{"compound": "amorphous In-Ga-Zn-O (In:Ga:Zn = 1:4:1)", "system": "O atom (bonded to 2 Ga; to 3 Ga without the defect; 2.44 Å from the defect) at an O vacancy holding one H (charge -1; as H on metal; the missing O was bonded to 3 Ga and 1 Zn; nearest metals Ga at 1.5 Å, Ga at 1.8 Å, Zn at 2.2 Å, Ga at 2.4 Å and Zn at 3.4 Å)", "method": "LAK on r2SCAN geometries", "remark": "such values missed their lab check; a learned potential made the glass; it may ionize in a larger cell; metals trap two of the electrons, and in HSE06 such forms are almost never as stable as charge +1", "¹⁷O quadrupolar coupling constant C_Q [MHz]": -6.28}